{"formula": "cubic LaMgSrZn", "sg": "F-43m", "xc": "DFT-r2SCAN", "Re(ε) at 633 nm": -7.3, "imaginary part of the relative permittivity at 633 nm": 20}
{"formula": "monoclinic Sb2Zn", "sg": "P21/c", "xc": "r2SCAN+rVV10", "splitting of the top two valence bands [eV]": 0.00}